We ran r²SCAN+rVV10 on cubic BaCl2 (Fm-3m, cubic) and found that its ρ_calc is 3.57 g/cm^3, its E_compound − E_competing phases is 15 meV per atom and its cohesive energy is 4.63 eV atom⁻¹. In experiments on BaCl2 (Pnma), the cohesive energy is 4.429 eV per atom (298 K, standard enthalpy of atomisation). In experiments on BaCl2 (α, Pnma), the density is 3.86 g/cm³.

We ran r²SCAN+rVV10 on SrSbI (P4/nmm, tetragonal) and found that its ρ_calc is 5.54 g/cm^3, its cohesive energy is 3.48 eV atom⁻¹ and its density of states at the Fermi energy is 0.166 per eV per atom.

We ran DFT (PBEsol) on CaPb2F6 (Immm, orthorhombic) and found that its ρ_calc is 6.63 g/cm^3.

We ran r2SCAN meta-GGA on Li4TcRhSi2 (R3m, rhombohedral) and found that its ρ_calc is 4.46 g/cm^3, its cohesive energy is 3.86 eV atom⁻¹ and its density of states at the Fermi energy is 0.344 per eV per atom.

When Cs2LiAlF6 (P-3m1, trigonal) is calculated with r2SCAN meta-GGA, the ρ_calc is 4.16 g/cm^3, the E_compound − E_competing phases is -15 meV per atom and the cohesive energy is 4.64 eV atom⁻¹.

When SbSI (F-43m, cubic) is calculated with r²SCAN+rVV10, the ρ_calc is 4.48 g/cm^3 and the cohesive energy is 2.76 eV atom⁻¹. Experiment gives SbSI (Pnma) a density of 5.33 g/cm³ (308 K, X-ray).

We ran r2SCAN meta-GGA on LiNi2Al4 (P4/mmm, tetragonal) and found that its ρ_calc is 4.07 g/cm^3, its cohesive energy is 4.09 eV atom⁻¹ and its density of states at the Fermi energy is 0.342 per eV per atom.

We ran DFT (PBEsol) on PtZn6Ge (Fm-3m, cubic) and found that its ρ_calc is 9.58 g/cm^3 and its density of states at the Fermi energy is 0.21 per eV per atom.

When pyrite-type OsTe2 is calculated with r2SCAN meta-GGA, the ρ_calc is 11.07 g/cm^3, the E_compound − E_competing phases is 15 meV per atom, the cohesive energy is 4.35 eV atom⁻¹ and the density of states at the Fermi energy is 0.02 per eV per atom.

We ran r2SCAN meta-GGA on La3Ru2CuI (R3m, rhombohedral) and found that its ρ_calc is 7.15 g/cm^3, its E_compound − E_competing phases is 71 meV per atom, its cohesive energy is 4.74 eV atom⁻¹ and its density of states at the Fermi energy is 0.60 per eV per atom.

We ran r²SCAN+D4 on NbAsBr (C2/m, monoclinic) and found that its ρ_calc is 5.56 g/cm^3, its E_compound − E_competing phases is 113 meV per atom and its density of states at the Fermi energy is 0.22 per eV per atom.

We ran r2SCAN meta-GGA on cubic CaTa2O6 and found that its ρ_calc is 7.02 g/cm^3, its E_compound − E_competing phases is 87 meV per atom and its cohesive energy is 7.10 eV atom⁻¹.

When Si3(BO3)4 (I-43d) is calculated with r2SCAN meta-GGA, the ρ_calc is 2.01 g/cm^3 and the cohesive energy is 6.58 eV atom⁻¹.

When NbOBr2 (C2, monoclinic) is calculated with r²SCAN+rVV10, the ρ_calc is 4.89 g/cm^3, the E_compound − E_competing phases is -40 meV per atom and the cohesive energy is 4.92 eV atom⁻¹.

When PbSnF4 (Aem2, orthorhombic) is calculated with r²SCAN+rVV10, the ρ_calc is 6.95 g/cm^3, the E_compound − E_competing phases is -8 meV per atom and the cohesive energy is 4.22 eV atom⁻¹. As measured, PbSnF4 (tetragonal, P4/nmm) has a density of 6.57 g/cm³ (X-ray density).

When RbNbS3 (Cmc2_1, orthorhombic) is calculated with r2SCAN meta-GGA, the ρ_calc is 3.39 g/cm^3, the E_compound − E_competing phases is 9 meV per atom and the cohesive energy is 4.49 eV atom⁻¹.

We ran DFT (PBEsol) on Cs2Te2Br (I4/mmm) and found that its ρ_calc is 4.98 g/cm^3 and its density of states at the Fermi energy is 0.15 per eV per atom.

We ran r2SCAN meta-GGA on Ti3CAs (Cmcm, orthorhombic) and found that its ρ_calc is 5.59 g/cm^3, its E_compound − E_competing phases is -44 meV per atom, its cohesive energy is 5.94 eV atom⁻¹ and its density of states at the Fermi energy is 0.46 per eV per atom.

When NaSnAs (P6_3mc, hexagonal) is calculated with r2SCAN meta-GGA, the ρ_calc is 4.38 g/cm^3, the E_compound − E_competing phases is -26 meV per atom and the cohesive energy is 2.82 eV atom⁻¹.

When LiAlTe2 (Ibam, orthorhombic) is calculated with r²SCAN+rVV10, the ρ_calc is 4.12 g/cm^3 and the cohesive energy is 3.37 eV atom⁻¹.

When demicheleite-(Cl) (BiSCl) (Pnma) is calculated with r²SCAN+rVV10, the ρ_calc is 6.32 g/cm^3 and the cohesive energy is 3.11 eV atom⁻¹. Measurements on it find a density of 6.04 g/cm³ (298 K, X-ray).

We ran DFT (PBE) on Cu3Au-type MgPt3 and found that its ρ_calc is 16.28 g/cm^3, its E_compound − E_competing phases is -58 meV per atom, its cohesive energy is 5.11 eV atom⁻¹ and its density of states at the Fermi energy is 1.03 per eV per atom.

We ran r²SCAN+rVV10 on K2PdAs (Cmcm, orthorhombic) and found that its ρ_calc is 3.97 g/cm^3, its E_compound − E_competing phases is -13 meV per atom, its cohesive energy is 2.82 eV atom⁻¹ and its density of states at the Fermi energy is 0.35 per eV per atom.

When CaTiN2 (P6_3/mmc, hexagonal) is calculated with r²SCAN+rVV10, the ρ_calc is 4.23 g/cm^3, the E_compound − E_competing phases is 34 meV per atom and the cohesive energy is 5.84 eV atom⁻¹.